Calculated properties

- Cu2ZnSnSe4 [I-42m], Bi_Se, substituted fraction x = 1/16: PET-OMAD-S (machine-learned potential) energy of substitution 1.6 eV
- Cu2ZnSnSSe3 [P1], In_Sn, substituted fraction x = 1/4: GGA-PBEsol energy of substitution -0.3 eV
- tetragonal SrTiO3, substitutional vanadium impurity at the strontium site, substituted fraction x = 1/8: vdW-DF (remark: doubtful: it includes the strain energy of another functional's geometry) energy of substitution 5.6 eV
- Ag2Sn [C2/m], As_Sn, substituted fraction x = 1/12: GGA-PBEsol energy of substitution 0.3 eV
- ordered GeSb2S1.5Te2.5 [Cm], P_S (site 1 of 3), substituted fraction x = 1/9: HSE (remark: doubtful: it includes the strain energy of another functional's geometry) energy of substitution 0.6 eV
- Ca4Zn2Al [R-3m], Si_Al, substituted fraction x = 1/4: r²SCAN energy of substitution -0.3 eV
- Ca2Bi2Se5 [P-3m1], Mg_Ca, substituted fraction x = 1/8: rVV10 energy of substitution 1.8 eV
- MoRu4Ni3 [Pmm2], Co_Ru (next to 4 Mo, 4 Ni and 4 Ru), substituted fraction x = 1/16: HSE (remark: doubtful: it includes the strain energy of another functional's geometry) energy of substitution 1.1 eV
- CaGa4O7 [C2/c], Se_O (site 1 of 4), substituted fraction x = 1/14: LDA (remark: doubtful: it includes the strain energy of another functional's geometry) energy of substitution 4.3 eV
- Ca5Ag2Cd [Fmmm], Mg_Ag, substituted fraction x = 1/8: optB88-vdW (remark: doubtful: it includes the strain energy of another functional's geometry) energy of substitution 1.0 eV
- Sc2InAl3N6 [Pmm2], P_N (next to 4 Al and 2 In), substituted fraction x = 1/24: rev-vdW-DF2 (remark: doubtful: it includes the strain energy of another functional's geometry) energy of substitution 3.6 eV
- Mn3SnGe2 [P6/mmm], In_Ge, substituted fraction x = 1/12: GGA-PBEsol energy of substitution 1.2 eV
- CdPtRh2O6 [Cmmm], N_O (2-fold site), substituted fraction x = 1/24: WC (remark: doubtful: it includes the strain energy of another functional's geometry) energy of substitution 2.5 eV
- La3RhAl3Sn2 [P31m], Ge_Sn, substituted fraction x = 1/6: PET-OMAD-S (machine-learned potential) energy of substitution -0.3 eV
- La3Rh9B2Sb [P-3m1], F_B, substituted fraction x = 1/4: r²SCAN energy of substitution 0.4 eV
- Y4Zn3In [R-3m], Hg_In, substituted fraction x = 1/4: HSE energy of substitution 0.0 eV
- Sc3Ni2In4 [P-6], Cd_In (11-fold site), substituted fraction x = 1/12: r2SCAN+rVV10+SOC (remark: doubtful: it includes the strain energy of another functional's geometry) energy of substitution 0.3 eV
- beta-GaN, Ir_Ga, substituted fraction x = 1/16: PET-OMat-S (machine-learned potential) energy of substitution 5.3 eV
- Yb3Cu4Si4 [C2/m], As_Si (6-fold site), substituted fraction x = 1/12: N12 energy of substitution -0.7 eV
- Mn2Ge [P6_3/mmc], As_Mn (11-fold site), substituted fraction x = 1/24: SevenNet-0 (machine-learned potential) energy of substitution 1.3 eV
- CrSeBr, S_Se in a sheet, substituted fraction x = 1/12: HSE energy of substitution -0.3 eV
- RuB [P-6m2], Mo_Ru, substituted fraction x = 1/18: r²SCAN energy of substitution 0.8 eV
- YRu6As4 [P-6m2], Pb_As (9-fold site), substituted fraction x = 1/12: PET-MAD-S 1.6 (machine-learned potential) energy of substitution 3.3 eV
- In7P4As2Sb [Imm2], Sn_In (site 6 of 7), substituted fraction x = 1/14: SCAN+rVV10 (remark: doubtful: it includes the strain energy of another functional's geometry) energy of substitution 1.3 eV